Within TASK, Mg₂HgO₃ (I4/mmm, no. 139) is found to have a density of states within about 0.2 eV of the Fermi energy of 0.023 states/eV per atom. ordered Hg₀.₂₅Zn₀.₇₅S₀.₇₅Se₀.₂₅ (P3m1, no. 156) was studied in PBEsol, where its elastic constant C13 equals 45.58 GPa, its elastic constant C33 equals 129.3 GPa, its elastic constant C44 equals 23.27 GPa, its VRH Poisson's ratio equals 0.329, its polycrystalline P-wave velocity equals 4.337 km s⁻¹ and its transverse elastic wave velocity in the polycrystal equals 2.192 km s⁻¹. Within r2SCAN, Sc₂TiS₄ (Cmmm, no. 65) (fixed Sc₂HfS₄ cell) is found to have a density of states within about 0.2 eV of the Fermi energy of 0.414 states/eV per atom, a spin polarization ratio near the Fermi energy of 47.00 % and a largest local spin magnetic moment μ_spin of 0.900 μB. Within PBEsol, Mg₅PdGa (P4/mmm, no. 123) is found to have a formation energy of -0.3 eV per atom. Within PET-OMAD-S (machine-learned potential), ordered Ga₀.₅Al₀.₅P (P2/m, no. 10) (remark: without LO-TO splitting) is found to have a highest Γ-point phonon frequency of 454 cm-1. CsRbSn₂O₃ (R-3m, no. 166) ((10-10) in-plane biaxial strain of -2.4%, no out-of-plane cell relaxation) was studied in HSE06, where its mean NN distance equals 2.338 Å, its shortest Sn nearest-neighbour distance equals 2.035 Å and its first-shell Sn bond distance (max.) equals 2.048 Å. Within HSE06, InSb2O4Br (P4/mmm) is found to have a minimum optical phonon frequency ω_min at the Γ point (imaginary modes negative) of 52.96 cm-1. BaAg2TiF8 (P2/m) was studied in r2SCAN (remark: doubtful: two programs disagree under PBEsol), where its shortest Ba nearest-neighbour distance equals 2.611 Å. Within r²SCAN+SOC, Th₄N₄ClF₃ (Cm, no. 8) (remark: doubtful) is found to have a hole effective mass (harmonic mean over directions) of 1.068 mₑ. ordered Ag₂ZnSiSe₁.₅S₂.₅ (P1, no. 1) was studied in HSE06, where its calculated minimum direct band gap equals 2.669 eV. Within PET-OMat-S (machine-learned potential), BaNi₃ (R-3m, no. 166) is found to have a G_VRH of 28.75 GPa, a Young's modulus (Voigt–Reuss–Hill average) of 75.53 GPa, an elastic constant C11 of 166.7 GPa, an elastic constant C12 of 55.80 GPa, an elastic constant C13 of 20.53 GPa and an elastic constant C33 of 106.1 GPa. MoCuZn (P4mm, no. 99) was studied in MS1, where its density of states within about 0.2 eV of the Fermi energy equals 0.510 states/eV per atom. TiMoPt₆ (P4/mmm, no. 123) was studied in r2SCAN, where its calculated Eg equals 0.0 eV. Cs₃Ag₃P₂ (R-3m, no. 166) was studied in LDA, where its hole effective mass (harmonic mean over directions) equals 0.933 mₑ. ordered Ba₀.₅Ca₀.₅MoO₄ (I-4, no. 82) was studied in HSE06, where its average volume per atom equals 15 Å³/atom. Within r2SCAN, Ti5W3 (P4/mmm) is found to have a density of states within about 0.2 eV of the Fermi energy of 1.492 states/eV per atom.